First-principles data

formula; space group; method; remark; energy of mixing from BiNbO4 and SbNbO4 in the Cmc21 structure [meV/atom]
BiSbNb2O8; Cm; SevenNet-0 (machine-learned potential); doubtful: the cell and its end members may not have kept one structure; -4.485